Relaxed structures from a DFT study of N on O's site near the interface of SiO2 on Si(001)

They can include metastable forms and reference structures, such as a clean host or a free molecule. Learned potentials proposed many of the starting structures, and made any amorphous part.

A periodic cell (H6NO85Si166, charge -1), relaxed in r2SCAN:
258
Lattice="12.1738 0 0 0 12.1738 0 -0.3008 0.1299 29.8115" pbc="T T T"
O 0.978 8.315 0.01
O 5.977 6.061 0.113
Si 9.376 11.261 0.075
O 3.814 1.382 0.235
Si 2.473 8.943 0.396
Si 2.258 0.922 0.525
O 10.421 10.087 0.457
Si 4.486 5.54 0.634
Si 11.736 7.667 0.629
Si 7.13 10.567 0.61
Si 5.289 1.924 0.71
Si 11.913 3.905 0.733
Si 7.469 6.613 0.663
Si 9.563 3.279 0.897
O 9.89 0.292 1.018
Si 2.326 10.979 1.673
Si 3.524 7.332 1.822
Si 6.123 0.072 1.918
Si 1.117 2.427 1.95
Si 7.21 8.59 1.92
Si 10.908 9.433 1.902
Si 8.419 4.964 2.038
Si 12.109 5.863 1.989
Si 4.82 3.735 2.083
Si 9.668 1.386 2.216
Si 4.179 11.555 3.14
Si 5.333 8.005 3.235
Si 0.517 10.412 3.154
Si 2.917 3.135 3.322
Si 1.773 6.635 3.262
Si 9.045 9.092 3.321
Si 7.809 0.683 3.432
Si 6.648 4.282 3.415
Si 10.252 5.551 3.39
Si 11.585 1.778 3.452
Si 1.126 8.546 4.541
Si 3.549 1.213 4.563
Si 5.997 6.178 4.645
Si 4.755 9.799 4.626
Si 10.878 3.674 4.698
Si 2.366 4.913 4.729
Si 8.445 10.956 4.669
Si -0.045 12.102 4.722
Si 7.208 2.476 4.789
Si 9.655 7.344 4.757
Si 1.782 0.602 6.02
Si 5.334 1.829 6.023
Si 4.205 5.526 6.043
Si 11.524 7.968 6.021
Si 2.932 9.153 5.972
Si 6.597 10.364 6.012
Si 10.264 11.551 6.049
Si 9.066 3.067 6.083
Si 0.521 4.302 6.053
Si 7.805 6.735 6.061
Si 9.67 1.223 7.403
Si 1.144 2.448 7.373
Si 4.778 3.672 7.386
Si 8.429 4.9 7.417
Si -0.074 6.132 7.397
Si 3.567 7.351 7.382
Si 7.205 8.556 7.415
Si 10.88 9.752 7.423
Si 2.359 10.96 7.386
Si 5.987 12.189 7.383
Si 7.823 0.633 8.741
Si 2.957 3.073 8.746
Si 11.495 1.852 8.751
Si 6.6 4.268 8.764
Si 10.269 5.518 8.756
Si 1.753 6.722 8.754
Si 5.388 7.935 8.774
Si 9.043 9.14 8.779
Si 0.531 10.389 8.765
Si 4.173 11.568 8.755
Si -0.076 0.048 10.127
Si 3.562 1.241 10.102
Si 7.231 2.454 10.122
Si 10.896 3.688 10.115
Si 2.371 4.894 10.12
Si 5.984 6.089 10.14
Si 9.635 7.3 10.144
Si 1.122 8.544 10.102
Si 4.784 9.761 10.127
Si 8.434 10.992 10.111
Si 1.745 0.656 11.494
Si 5.39 1.842 11.459
Si 9.06 3.098 11.477
Si 0.565 4.273 11.483
Si 4.168 5.49 11.531
Si 7.811 6.674 11.519
Si 11.477 7.92 11.468
Si 2.947 9.131 11.455
Si 6.609 10.391 11.475
Si 10.257 11.621 11.468
Si 9.676 1.293 12.835
Si -0.036 6.097 12.825
Si 7.186 8.543 12.803
Si 10.829 9.759 12.781
Si 2.331 10.955 12.782
Si 5.993 12.219 12.843
Si 1.185 2.48 12.906
Si 4.805 3.634 12.866
Si 8.44 4.86 12.932
Si 3.529 7.341 12.869
Si 8.988 9.192 14.138
Si 0.499 10.315 14.103
Si 4.138 11.548 14.149
Si 7.825 0.745 14.179
Si 11.492 1.899 14.226
Si 10.35 5.508 14.201
Si 5.37 7.974 14.183
Si 3.048 3.006 14.306
Si 6.576 4.222 14.301
Si 1.735 6.687 14.27
Si -0.103 12.146 15.428
Si 5.975 6.163 15.514
Si 9.718 7.397 15.458
Si 8.366 11.062 15.454
Si 3.588 1.095 15.649
Si 2.503 4.883 15.628
Si 1.053 8.538 15.579
Si 4.775 9.779 15.57
Si 10.918 3.71 15.652
Si 7.146 2.386 15.773
Si 7.941 6.593 16.682
Si 10.279 11.435 16.739
Si 1.766 0.097 16.824
Si 2.834 9.346 16.844
Si 6.44 10.924 16.803
Si 8.887 3.551 16.913
Si 11.253 8.455 16.91
Si 5.531 1.043 17.029
Si 0.674 4.318 16.951
Si 4.306 5.571 17.045
O 8.281 5.06 17.144
O 10.734 9.953 17.268
O 2.32 10.816 17.337
O 0.403 5.78 17.614
H 4.802 4.341 17.733
H 10.037 0.15 17.905
O 7.851 7.625 17.941
O 1.229 0.754 18.21
O 1.011 3.337 18.208
O 3.077 8.418 18.186
O 6.891 10.156 18.193
O 9.241 3.102 18.444
O 11.355 7.84 18.417
Si 4.152 7.298 18.692
Si 11.712 6.336 18.865
Si 7.04 8.681 18.856
O 10.366 5.468 18.982
O 5.545 8.076 18.991
Si 1.55 2.077 19.07
Si 4.58 1.343 19.23
O 3.165 2.176 19.226
Si 9.682 4.146 19.62
O 4.311 12.015 19.82
O 5.569 2.166 20.207
O 0.421 6.305 20.194
O 3.722 6.707 20.161
O 7.85 8.832 20.236
O 8.404 4.639 20.445
O 0.77 1.957 20.474
O 10.793 3.434 20.503
H 2.135 10.979 20.607
O 6.07 5.704 20.818
O 7.949 1.429 20.973
H 2.402 7.945 21.121
Si 3.457 11.379 21.081
O 10.547 0.912 21.157
Si 11.527 2.201 21.233
O 8.738 11.149 21.188
Si 4.712 6.343 21.425
Si 6.542 2.008 21.5
Si 7.274 4.904 21.548
Si 8.146 9.705 21.58
Si 9.069 0.479 21.688
Si 0.534 6.916 21.69
O 4.223 10.094 21.699
O 1.696 8.034 21.768
O 6.743 3.489 22.126
O 11.302 7.595 22.073
O 3.336 0.346 22.22
O 5.069 7.696 22.216
O 6.734 9.81 22.349
O 4.005 5.235 22.356
O 5.85 1.045 22.611
O 9.207 9.006 22.55
Si 5.246 9.255 22.616
O 11.801 2.692 22.738
O 0.811 5.653 22.656
O 7.775 5.818 22.784
Si 4.34 1.118 23.224
O 3.915 2.672 23.174
O 9.978 4.561 23.22
O 8.863 0.711 23.26
Si 10.404 8.208 23.263
Si 3.876 4.21 23.609
Si 10.99 3.479 23.902
Si 8.959 5.624 23.878
O 9.723 7.018 24.139
Si 1.075 5.28 24.201
O 4.99 9.416 24.214
O 2.455 4.466 24.315
O 11.337 9.074 24.251
N 11.215 12.248 24.36
Si 9.839 0.894 24.579
O 4.271 0.442 24.696
O 5.045 4.489 24.702
O 10.076 2.52 24.789
O -0.102 4.326 24.77
O 1.164 6.645 25.044
O 1.73 11.982 24.952
O 4.854 7.032 25.134
O 8.37 5.087 25.277
Si 5.465 8.492 25.466
Si 0.179 12.133 25.501
O 7.093 8.492 25.603
Si 11.236 9.404 25.847
Si 3.088 12.257 25.761
O 8.877 0.543 25.86
Si 4.956 5.604 25.874
O 9.628 9.457 26.105
O -0.111 10.702 26.345
O 0.343 1.298 26.528
Si 1.116 7.359 26.491
O 2.282 8.484 26.521
Si 8.115 9.266 26.611
O 11.866 8.113 26.658
O 3.352 10.981 26.727
O 2.943 1.366 26.758
Si 7.748 5.027 26.753
O 3.676 5.263 26.777
O 6.281 5.706 26.786
O 4.837 8.937 26.897
O 7.456 10.725 26.857
O 7.452 3.503 27.188
Si 3.338 9.461 27.249
Si 8.244 12.11 27.166
Si 1.554 1.896 27.419
O 1.763 3.526 27.609
O 1.376 6.186 27.609
Si 2.471 4.985 27.807
O 8.735 5.817 27.781
O 7.214 0.982 27.858
O 8.205 8.436 28.002
O 9.331 11.76 28.333
Si 7.266 2.489 28.421
Si 8.75 7.12 28.775
O 3.036 9.372 28.849
O 1.267 1.217 28.881
H -0.153 4.273 29.139
H 6.017 10.47 29.198
O 5.881 2.645 29.27
O 3.16 5.133 29.28
O 10.275 7.383 29.332
O 8.546 2.787 29.365

A periodic cell (H6NO85Si166, charge -1), relaxed in r2SCAN:
258
Lattice="12.1738 0 0 0 12.1738 0 -0.3008 0.1299 29.8115" pbc="T T T"
O 0.956 8.362 0.016
O 5.996 6.13 0.126
Si 9.381 11.31 0.062
O 3.865 1.406 0.317
Si 2.462 8.983 0.339
O 10.43 10.141 0.449
Si 2.307 0.979 0.638
Si 11.724 7.705 0.633
Si 7.138 10.616 0.616
Si 4.503 5.633 0.661
Si 7.487 6.678 0.678
Si 5.332 1.978 0.768
Si 11.937 3.932 0.753
Si 9.581 3.324 0.899
O 9.891 0.347 0.997
Si 2.353 10.999 1.673
Si 3.536 7.415 1.825
Si 6.154 0.111 1.948
Si 7.22 8.645 1.935
Si 10.909 9.479 1.896
Si 1.136 2.481 2.016
Si 8.434 5.011 2.036
Si 12.12 5.902 1.989
Si 4.83 3.805 2.095
Si 9.683 1.425 2.214
Si 0.532 10.437 3.147
Si 4.2 11.583 3.149
Si 5.344 8.06 3.246
Si 1.786 6.681 3.255
Si 9.058 9.134 3.327
Si 2.944 3.191 3.353
Si 6.666 4.33 3.418
Si 10.267 5.582 3.393
Si 7.841 0.714 3.45
Si 11.589 1.806 3.47
Si 1.133 8.576 4.541
Si 3.564 1.245 4.565
Si 6.007 6.22 4.647
Si 4.769 9.838 4.645
Si 10.881 3.704 4.704
Si 2.378 4.966 4.739
Si 8.463 10.986 4.684
Si -0.032 12.122 4.72
Si 7.221 2.513 4.788
Si 9.666 7.376 4.754
Si 1.794 0.624 6.015
Si 5.35 1.853 6.021
Si 0.532 4.328 6.05
Si 4.22 5.558 6.048
Si 11.534 7.99 6.019
Si 2.94 9.176 5.972
Si 6.613 10.391 6.022
Si 9.073 3.095 6.088
Si 7.817 6.764 6.061
Si 10.282 11.57 6.054
Si 5.998 0.039 7.384
Si 9.68 1.243 7.399
Si 1.152 2.469 7.364
Si 4.786 3.692 7.381
Si 8.434 4.924 7.416
Si -0.071 6.151 7.392
Si 3.574 7.374 7.384
Si 7.215 8.577 7.417
Si 10.889 9.767 7.423
Si 2.365 10.979 7.381
Si 7.836 0.646 8.737
Si 11.506 1.865 8.742
Si 2.966 3.082 8.736
Si 1.757 6.734 8.745
Si 4.181 11.579 8.746
Si 6.607 4.281 8.76
Si 10.276 5.53 8.751
Si 5.396 7.948 8.77
Si 9.054 9.151 8.776
Si 0.54 10.4 8.759
Si -0.069 0.057 10.115
Si 3.563 1.244 10.091
Si 7.237 2.462 10.114
Si 10.9 3.694 10.105
Si 2.37 4.899 10.104
Si 5.987 6.097 10.133
Si 9.64 7.307 10.137
Si 1.123 8.551 10.092
Si 4.787 9.768 10.117
Si 8.443 11.001 10.101
Si 5.394 1.835 11.442
Si 2.946 9.135 11.439
Si 1.749 0.651 11.485
Si 9.067 3.095 11.467
Si 0.571 4.266 11.47
Si 4.163 5.492 11.51
Si 7.819 6.672 11.508
Si 11.482 7.919 11.459
Si 6.617 10.386 11.455
Si 10.268 11.622 11.455
Si 9.682 1.286 12.823
Si 4.788 3.627 12.833
Si -0.036 6.086 12.806
Si 3.521 7.34 12.845
Si 7.192 8.541 12.786
Si 10.836 9.76 12.766
Si 2.329 10.948 12.776
Si 5.998 12.203 12.82
Si 1.181 2.468 12.895
Si 8.443 4.853 12.916
Si 5.365 7.967 14.146
Si 8.998 9.188 14.118
Si 0.499 10.297 14.101
Si 4.148 11.529 14.129
Si 7.829 0.717 14.152
Si 11.495 1.878 14.222
Si 10.36 5.483 14.185
Si 1.732 6.675 14.248
Si 3.045 2.991 14.287
Si 6.557 4.207 14.252
Si 9.729 7.382 15.418
Si 8.376 11.046 15.45
Si -0.097 12.124 15.43
Si 5.946 6.144 15.458
Si 4.776 9.755 15.549
Si 3.604 1.075 15.622
Si 10.911 3.683 15.649
Si 2.486 4.867 15.601
Si 1.041 8.507 15.572
Si 7.114 2.362 15.707
Si 7.923 6.578 16.586
Si 10.291 11.399 16.746
Si 8.83 3.528 16.834
Si 2.837 9.296 16.822
Si 6.438 10.904 16.784
Si 1.802 12.233 16.791
Si 0.676 4.286 16.944
Si 11.242 8.408 16.919
Si 5.538 1.025 17.014
O 8.252 5.047 17.044
Si 4.298 5.531 17.005
O 10.738 9.913 17.272
O 2.339 10.772 17.304
O 0.381 5.724 17.644
H 4.807 4.291 17.666
O 7.833 7.615 17.835
H 10.05 0.109 17.916
O 1.323 0.718 18.189
O 1.084 3.291 18.164
O 3.062 8.357 18.16
O 6.868 10.127 18.177
O 9.055 3.059 18.374
O 11.318 7.772 18.42
Si 4.138 7.235 18.663
Si 7.017 8.627 18.784
O 10.28 5.397 18.916
Si 11.642 6.257 18.873
O 5.532 8.018 18.923
Si 1.616 2.046 19.047
Si 4.626 1.316 19.238
O 3.228 2.183 19.249
Si 9.612 4.056 19.542
O 4.291 11.992 19.8
O 3.749 6.637 20.139
O 5.673 2.045 20.23
O 10.784 3.243 20.226
O 0.293 6.175 20.236
O 7.829 8.704 20.164
O 0.799 1.875 20.417
O 8.412 4.52 20.486
H 2.074 11.048 20.602
O 6.114 5.691 20.896
O 8.731 11.051 20.948
Si 11.522 2.127 21.113
H 2.349 7.718 21.109
Si 3.414 11.401 21.063
O 10.585 0.788 21.15
O 8.012 1.372 21.224
Si 4.723 6.319 21.433
Si 8.111 9.646 21.454
Si 6.564 1.967 21.593
Si 7.312 4.854 21.606
Si 9.129 0.276 21.659
Si 0.453 6.77 21.74
O 4.14 10.086 21.658
O 1.67 7.838 21.78
O 11.268 7.556 22.095
O 3.327 0.369 22.208
O 6.697 3.467 22.163
O 5.05 7.707 22.179
O 6.687 9.844 22.186
O 3.975 5.25 22.378
O 11.755 2.756 22.538
O 9.142 8.972 22.467
Si 5.219 9.274 22.531
O 5.813 1.059 22.712
O 0.689 5.525 22.726
O 7.905 5.725 22.818
Si 4.278 1.159 23.249
O 3.841 2.71 23.216
Si 10.338 8.215 23.227
O 9.063 12.211 23.262
O 10.256 4.643 23.398
Si 3.799 4.256 23.653
Si 10.92 3.116 23.909
Si 9.099 5.587 23.929
O 9.278 2.584 24.041
O 11.228 9.233 24.126
O 5.004 9.483 24.128
O 9.688 7.086 24.184
Si 0.883 5.097 24.273
O 2.404 4.548 24.391
Si 9.549 1.038 24.464
N 11.192 1.292 24.57
O 4.168 0.485 24.723
O 4.977 4.538 24.742
O -0.083 3.922 24.83
O 1.576 0.205 24.931
O 0.785 6.495 25.122
O 4.853 7.11 25.1
O 8.434 5.112 25.327
Si 5.435 8.583 25.405
Si 0.072 0.468 25.533
O 7.053 8.571 25.592
Si 11.146 9.618 25.703
Si 2.956 0.217 25.769
O 8.814 0.552 25.823
Si 4.937 5.697 25.87
O 9.561 9.566 26.045
O 11.71 11.119 25.968
O 2.284 8.431 26.326
Si 1.009 7.42 26.423
O -0.261 8.445 26.572
Si 8.075 9.328 26.598
O 3.051 11.007 26.609
O 0.325 1.494 26.79
Si 7.741 5.085 26.758
O 3.654 5.458 26.808
O 6.28 5.779 26.758
O 4.764 9.102 26.792
O 2.938 1.438 26.853
O 7.405 10.777 26.892
Si 3.222 9.488 27.119
O 7.42 3.567 27.211
Si 8.207 12.153 27.173
Si 1.611 2.053 27.572
O 1.321 6.342 27.639
O 1.823 3.674 27.691
Si 2.457 5.171 27.84
O 8.711 5.858 27.818
O 7.211 1.05 27.861
O 8.218 8.487 27.976
O 9.325 11.81 28.312
Si 7.273 2.553 28.441
O 2.921 9.371 28.722
Si 8.747 7.179 28.777
O 1.319 1.365 29.016
H -0.123 4.282 29.158
H 6.004 10.518 29.218
O 5.907 2.695 29.317
O 3.145 5.309 29.31
O 10.28 7.434 29.317
O 8.575 2.836 29.358

A periodic cell (H6NO85Si166, charge +1), relaxed in r2SCAN:
258
Lattice="12.1738 0 0 0 12.1738 0 -0.3008 0.1299 29.8115" pbc="T T T"
O 0.986 8.325 0.013
O 5.985 6.073 0.109
Si 9.392 11.267 0.065
O 3.826 1.401 0.239
Si 2.483 8.953 0.376
Si 2.27 0.945 0.507
O 10.429 10.084 0.453
Si 4.492 5.557 0.612
Si 7.48 6.627 0.646
Si 11.741 7.673 0.611
Si 7.141 10.584 0.593
Si 5.308 1.94 0.689
Si 11.917 3.92 0.713
Si 9.564 3.288 0.881
O 9.913 0.292 1.014
Si 2.338 10.994 1.681
Si 3.536 7.347 1.829
Si 6.136 0.083 1.913
Si 1.119 2.449 1.948
Si 7.217 8.605 1.91
Si 10.912 9.442 1.9
Si 8.426 4.975 2.027
Si 12.118 5.871 1.994
Si 4.829 3.751 2.078
Si 9.678 1.392 2.202
Si 0.527 10.418 3.144
Si 4.193 11.568 3.131
Si 5.347 8.018 3.228
Si 2.929 3.144 3.309
Si 1.781 6.648 3.254
Si 9.051 9.097 3.312
Si 7.82 0.691 3.423
Si 11.589 1.791 3.444
Si 6.658 4.293 3.406
Si 10.257 5.558 3.383
Si 1.138 8.559 4.547
Si 3.565 1.223 4.565
Si 6.003 6.187 4.645
Si 4.768 9.812 4.626
Si 10.886 3.684 4.701
Si 2.37 4.919 4.729
Si 8.459 10.965 4.667
Si -0.035 12.113 4.716
Si 7.221 2.483 4.785
Si 9.661 7.352 4.755
Si 1.791 0.612 6.012
Si 5.347 1.843 6.02
Si 4.212 5.533 6.037
Si 11.531 7.978 6.015
Si 2.945 9.167 5.97
Si 6.609 10.376 6.006
Si 10.274 11.564 6.043
Si 9.073 3.078 6.081
Si 0.528 4.313 6.051
Si 7.813 6.743 6.058
Si 9.68 1.234 7.403
Si 1.152 2.456 7.372
Si 4.786 3.681 7.388
Si 8.436 4.91 7.417
Si -0.068 6.145 7.397
Si 3.576 7.361 7.38
Si 7.214 8.568 7.412
Si 10.891 9.764 7.42
Si 2.372 10.973 7.386
Si 6 12.202 7.382
Si 7.831 0.645 8.738
Si 11.502 1.864 8.747
Si 2.966 3.081 8.743
Si 1.763 6.732 8.748
Si 6.61 4.279 8.762
Si 10.278 5.527 8.753
Si 5.398 7.944 8.769
Si 9.052 9.154 8.773
Si 0.54 10.402 8.759
Si 4.183 11.584 8.751
Si -0.065 0.06 10.122
Si 3.572 1.252 10.103
Si 7.24 2.466 10.121
Si 10.904 3.699 10.113
Si 2.377 4.903 10.114
Si 5.993 6.099 10.137
Si 9.642 7.313 10.135
Si 1.133 8.555 10.094
Si 4.794 9.773 10.12
Si 8.444 11.005 10.106
Si 1.751 0.668 11.489
Si 5.4 1.855 11.456
Si 9.07 3.109 11.473
Si 0.577 4.282 11.479
Si 4.179 5.496 11.524
Si 7.823 6.686 11.515
Si 11.486 7.932 11.459
Si 2.954 9.143 11.45
Si 6.616 10.406 11.469
Si 10.263 11.637 11.461
Si 6.004 0.059 12.839
Si 9.685 1.305 12.831
Si -0.027 6.11 12.811
Si 7.192 8.556 12.791
Si 10.839 9.773 12.764
Si 2.341 10.968 12.775
Si 1.195 2.49 12.902
Si 4.813 3.645 12.863
Si 8.448 4.871 12.923
Si 3.54 7.349 12.855
Si 8.996 9.21 14.13
Si 0.499 10.33 14.099
Si 4.143 11.561 14.144
Si 7.834 0.759 14.174
Si 11.501 1.914 14.219
Si 10.364 5.517 14.196
Si 5.38 7.985 14.182
Si 3.058 3.016 14.302
Si 6.59 4.232 14.296
Si 1.746 6.694 14.264
Si 9.729 7.411 15.434
Si 8.371 11.074 15.446
Si -0.099 12.162 15.422
Si 5.982 6.17 15.503
Si 3.599 1.106 15.645
Si 10.93 3.722 15.647
Si 2.517 4.894 15.621
Si 1.057 8.547 15.558
Si 4.78 9.793 15.558
Si 7.153 2.397 15.77
Si 7.953 6.608 16.68
Si 10.282 11.454 16.737
Si 1.772 0.113 16.82
Si 2.835 9.356 16.842
Si 6.444 10.942 16.802
Si 8.899 3.562 16.91
Si 11.256 8.47 16.912
Si 5.539 1.06 17.03
Si 0.685 4.335 16.95
Si 4.32 5.579 17.044
O 8.295 5.075 17.125
O 10.745 9.969 17.252
O 2.322 10.826 17.323
O 0.413 5.803 17.598
H 4.812 4.342 17.72
H 10.039 0.164 17.905
O 7.862 7.645 17.926
O 1.238 0.774 18.2
O 1.018 3.355 18.204
O 3.079 8.422 18.171
O 6.9 10.172 18.184
O 9.248 3.114 18.437
O 11.354 7.852 18.41
Si 4.158 7.308 18.689
Si 7.046 8.695 18.849
Si 11.724 6.348 18.86
O 10.382 5.472 18.967
O 5.551 8.091 18.966
Si 1.56 2.095 19.067
Si 4.586 1.361 19.234
O 3.175 2.198 19.215
Si 9.691 4.159 19.617
O 4.313 12.033 19.813
O 5.581 2.183 20.201
O 0.439 6.326 20.181
O 3.729 6.721 20.155
O 7.852 8.841 20.227
O 8.413 4.661 20.432
O 0.781 1.97 20.467
O 10.8 3.444 20.5
H 2.137 11.002 20.605
O 6.077 5.722 20.804
O 7.963 1.456 20.971
O 10.559 0.918 21.148
H 2.42 7.971 21.127
Si 3.462 11.393 21.078
Si 11.536 2.209 21.224
O 8.735 11.164 21.164
Si 4.72 6.356 21.419
Si 6.554 2.032 21.496
Si 7.283 4.927 21.536
Si 8.147 9.719 21.569
Si 9.076 0.487 21.665
Si 0.548 6.934 21.68
O 4.227 10.102 21.682
O 1.709 8.051 21.77
O 6.755 3.513 22.119
O 11.314 7.615 22.057
O 3.352 0.354 22.223
O 5.076 7.709 22.21
O 4.015 5.245 22.348
O 6.738 9.826 22.34
O 9.216 9.029 22.537
O 5.866 1.068 22.609
O 0.816 5.667 22.645
Si 5.251 9.268 22.605
O 11.806 2.692 22.734
O 7.787 5.844 22.769
O 8.883 0.697 23.248
Si 4.356 1.134 23.22
O 3.918 2.684 23.172
O 9.986 4.575 23.205
Si 10.412 8.226 23.241
Si 3.884 4.224 23.601
Si 11.002 3.503 23.885
Si 8.971 5.647 23.861
O 9.741 7.036 24.125
Si 1.086 5.298 24.189
O 11.338 9.106 24.232
O 4.992 9.432 24.204
N 11.253 0.132 24.343
O 2.466 4.489 24.313
Si 9.835 0.921 24.562
O 4.292 0.461 24.696
O 5.055 4.498 24.696
O 10.091 2.532 24.774
O -0.092 4.342 24.758
O 1.168 6.666 25.033
O 1.751 11.995 24.961
O 4.854 7.045 25.125
O 8.387 5.105 25.261
Si 5.467 8.504 25.45
Si 0.212 12.159 25.51
O 7.095 8.498 25.591
Si 11.23 9.411 25.828
Si 3.116 12.28 25.762
O 8.921 0.523 25.851
Si 4.968 5.617 25.862
O 9.626 9.467 26.09
O -0.147 10.737 26.315
O 0.354 1.323 26.523
Si 1.125 7.384 26.474
O 2.283 8.519 26.508
O 11.876 8.14 26.649
Si 8.114 9.272 26.595
Si 7.759 5.043 26.731
O 3.368 11.01 26.74
O 2.958 1.393 26.754
O 3.693 5.28 26.778
O 6.294 5.721 26.774
O 4.846 8.951 26.885
O 7.462 10.733 26.851
O 7.468 3.516 27.168
Si 3.352 9.481 27.235
Si 8.259 12.109 27.156
Si 1.57 1.928 27.407
O 1.766 3.554 27.604
O 1.389 6.218 27.6
O 7.235 0.994 27.833
Si 2.478 5.012 27.791
O 8.747 5.823 27.77
O 8.214 8.449 27.992
O 9.345 11.764 28.326
Si 7.282 2.501 28.394
Si 8.758 7.128 28.754
O 3.047 9.382 28.841
O 1.278 1.245 28.871
H -0.135 4.289 29.124
H 6.024 10.488 29.184
O 5.896 2.651 29.251
O 3.156 5.155 29.276
O 10.283 7.388 29.323
O 8.555 2.794 29.351
